{"compound": "YbCuAs2", "space_group": "P4/nmm", "system": "Si substituting for As (8-fold site), 1 in 16", "method": "SOGGA", "density of states within about 0.4 eV of the Fermi level [states/eV per atom]": 0.236}
{"compound": "ScPt7", "space_group": "Fm-3m", "method": "r2SCAN+SOC", "density of states within about 0.4 eV of the Fermi level [states/eV per atom]": 0.897}
{"compound": "hexagonal Zr₄AlN₃", "space_group": "P6₃/mmc", "system": "O substituting for N (site 1 of 2), 1/18 substitution", "method": "HSE12s", "density of states within about 0.4 eV of the Fermi level [states/eV per atom]": 0.251}
{"compound": "trigonal Sc₄Ga₂CN", "space_group": "P3̄m1", "method": "BLYP", "density of states within about 0.4 eV of the Fermi level [states/eV per atom]": 0.536}
{"compound": "tetragonal Cs₂HgF₅", "space_group": "P4/mmm", "system": "neutral missing F atom (5-fold site), supercell size: 32 atoms", "method": "HSE12s", "density of states within about 0.4 eV of the Fermi level [states/eV per atom]": 0.346}
{"compound": "SrNi2Al9", "space_group": "P6/mmm", "system": "neutral Ni vacancy, 24-atom cell", "method": "r²SCAN", "density of states within about 0.4 eV of the Fermi level [states/eV per atom]": 0.308}
{"compound": "tetragonal Cr₂Mn₃Al", "space_group": "P4/mmm", "method": "LDA", "density of states within about 0.4 eV of the Fermi level [states/eV per atom]": 0.922}
{"compound": "C15 TaCo₂", "space_group": "Fd3̄m", "method": "GGA-PBEsol", "density of states within about 0.4 eV of the Fermi level [states/eV per atom]": 1.406, "spin polarisation near the Fermi level [%]": -11.35, "largest spin moment on one atom [μB]": 0.324}
{"compound": "Mg3Ir2ZnSi2", "space_group": "P3m1", "system": "Mn substituting for Mg (next to 4 Ir, 4 Mg and 3 Si), 1 in 12", "method": "r²SCAN", "density of states within about 0.4 eV of the Fermi level [states/eV per atom]": 0.247, "spin polarisation near the Fermi level [%]": 9.50, "net spin moment of the cell [μB]": 4.389, "largest spin moment on one atom [μB]": 4.207}
{"compound": "tetragonal Pd₃Au₁₂In", "space_group": "P4/mmm", "system": "neutral missing Pd atom (site 1 of 2), supercell size: 32 atoms", "method": "MS1", "density of states within about 0.4 eV of the Fermi level [states/eV per atom]": 0.326}
{"compound": "orthorhombic MnTe₂", "space_group": "Cmcm", "system": "neutral interstitial C atom, supercell size: 24 atoms", "method": "LDA", "density of states within about 0.4 eV of the Fermi level [states/eV per atom]": 0.452, "spin polarisation near the Fermi level [%]": -1.81, "net spin moment of the cell [μB]": 0.202, "largest spin moment on one atom [μB]": 3.190}
{"compound": "trigonal V₂W₃C₂N₃", "space_group": "P3m1", "method": "HSE", "density of states within about 0.4 eV of the Fermi level [states/eV per atom]": 0.153}
{"compound": "tetragonal LaScGa₆", "space_group": "P4/mmm", "system": "Hg substituting for Ga (next to 8 Ga and 4 La), 1/24 substitution", "method": "r²SCAN", "density of states within about 0.4 eV of the Fermi level [states/eV per atom]": 0.420}
{"compound": "orthorhombic Zr₂Zn₃Ga₃", "space_group": "Pmmm", "method": "r2SCAN+SOC", "density of states within about 0.4 eV of the Fermi level [states/eV per atom]": 0.245}
{"compound": "monoclinic La₃GaO", "space_group": "C2/m", "system": "neutral missing La atom (15-fold site), supercell size: 30 atoms", "method": "HISS", "density of states within about 0.4 eV of the Fermi level [states/eV per atom]": 0.647}
{"compound": "trigonal PtSSe", "space_group": "P3m1", "system": "neutral Se-on-Pt antisite (next to 6 S), supercell size: 36 atoms", "method": "rev-vdW-DF2", "density of states within about 0.4 eV of the Fermi level [states/eV per atom]": 0.248}
{"compound": "Ti10Ge3Si3", "space_group": "Amm2", "system": "Sb substituting for Si (site 2 of 2), 1 in 6", "method": "r²SCAN", "density of states within about 0.4 eV of the Fermi level [states/eV per atom]": 0.684}
{"compound": "tetragonal NbPd₅Ag₂", "space_group": "I4/mmm", "method": "optB88-vdW", "density of states within about 0.4 eV of the Fermi level [states/eV per atom]": 0.493}
{"compound": "NiIn2Te4", "space_group": "I-4", "method": "mBEEF", "density of states within about 0.4 eV of the Fermi level [states/eV per atom]": 0.743}
{"compound": "Ba4SrB3N6", "space_group": "Im-3m", "system": "neutral N vacancy, 28-atom cell", "method": "SCAN+rVV10", "density of states within about 0.4 eV of the Fermi level [states/eV per atom]": 0.410}
{"compound": "cubic YAu₅", "space_group": "F4̄3m", "method": "r2SCAN+SOC", "density of states within about 0.4 eV of the Fermi level [states/eV per atom]": 0.472}
{"compound": "Y3CuAl3Ge2", "space_group": "P31m", "system": "neutral Y vacancy, 27-atom cell", "method": "vdW-DF3-opt2", "density of states within about 0.4 eV of the Fermi level [states/eV per atom]": 0.424}
{"compound": "cubic UAuCu₄", "space_group": "F4̄3m", "method": "LDA", "remark": "not the ground state", "density of states within about 0.4 eV of the Fermi level [states/eV per atom]": 1.505, "spin polarisation near the Fermi level [%]": 65.30, "largest spin moment on one atom [μB]": 1.145}
{"compound": "tetragonal LaVNiP₂", "space_group": "I4̄m2", "system": "Ca substituting for La, 1/5 substitution", "method": "GGA-PBEsol", "density of states within about 0.4 eV of the Fermi level [states/eV per atom]": 0.743, "spin polarisation near the Fermi level [%]": 7.14, "net spin moment of the cell [μB]": 5.369, "largest spin moment on one atom [μB]": 0.790}